formula & space group & case & theory & remark & result \\
\hline
F adsorbed on clean diamond C(100)-2×1 with unbuckled dimers, 4.0 atoms/nm² & - & periodic surface cell, 1.01 nm² in area & r2SCAN+rVV10 & r2SCAN+rVV10's magnetism here may be an artefact & Q_Bader (mean, before modification) of surface C that ends up bonded to 1 added F -0.04 e; q_C from Bader analysis, averaged over surface C with 1 bonded added F, after modification 0.63 e; initial mean bond distance to back-bonded C neighbors, intact bonds, for surface C that takes up 1 added F 1.469 Å; post-modification average C–C back-bond distance (unbroken bonds) at surface C sites with 1 added F 1.558 Å \\
bixbyite In2O3 & Ia-3 & C on O's site next to C on O's site, charge +4, C1 symmetry, local vibrational mode: the 5th highest of 6 found about its light atoms, shared by the defect's C and C & r2SCAN & further local modes may be missing & fraction of the mode's kinetic energy on the defect C atom nearest to O 0.41; fractional contribution to the mode's kinetic energy from the defect's carbon atom nearest to carbon 0.39; kinetic energy distribution (KED) fraction for the more strongly contributing of 2 O atoms located 1.34 Å from the defect C 0.10; fraction of the mode's kinetic energy on an O atom 1.34 Å from the defect's C (smaller fraction of 2 such atoms) 0.08; angle between ⟨111⟩ and the displacement of the defect C atom closest to O 7 deg \\